Simulation summary

According to r2SCAN+rVV10 on r2SCAN geometries, cleavage along a (001) plane decorated with O interstitials in MoSi2 [I4/mmm] (C11b structure, 2.44 O per nm² or 1 per 4 primitive cells of the plane, charge-neutral cell, cleaved between atomic planes 1.33 Å apart, Si-terminated on both sides) (remark: not checked against measurements) has a change in work of separation per O solute atom vs. the undoped crystal, without surface relaxation of -2.24 eV, a maximum traction under rigid separation (estimated at the r2SCAN peak-traction opening) of 30.8 GPa and a relative change in peak traction compared with the pure crystal, estimated at the r2SCAN peak opening of -15.1 %. At the r2SCAN+rVV10 on r2SCAN geometries level, cleavage along a (10-10) plane decorated with O interstitials in NTa [P-6m2] (WC prototype, O coverage 2.95 nm⁻², i.e. 1 O per 4 primitive in-plane cells, charge-neutral supercell, cut through an interplanar gap of 1.70 Å, one face N-terminated and the other Ta-terminated) (remark: not checked against measurements; r2SCAN probably overstates the clean faces' magnetism) shows a change in work of separation per O solute atom vs. the undoped crystal, without surface relaxation of -2.82 eV, a maximum traction under rigid separation (estimated at the r2SCAN peak-traction opening) of 54.1 GPa and a relative change in peak traction compared with the pure crystal, estimated at the r2SCAN peak opening of -16.7 %.